Simulation summary

TiTaCrMn (No. 216) by r²SCAN -> reflectance (450 nm) 55 %, reflectance (550 nm) 54 %, reflectance (633 nm) 50 %, reflectance (650 nm) 49 %